Calculated properties

## α-arsenic, +1% uniaxial strain along [1-100]
rVV10 results
E_strain: 0.604 meV atom⁻¹
uniaxial stress σ (positive in tension): 0.836 GPa

## TaPt₂S₄Te₂ (space group C2/m)
DFT-PBEsol results
cell volume per atom: 22.1 Å^3/atom

## Cs₂MoI₃Br₃ (space group P3̄m1), +2% biaxial strain in the (0001) plane, other dimensions held
DFT-PBEsol results
total magnetic moment per atom: 0.22 Bohr magnetons per atom

## Hf4Ru3Co (space group Pmmm)
DFT-PBEsol results
cell volume per atom: 16.1 Å^3/atom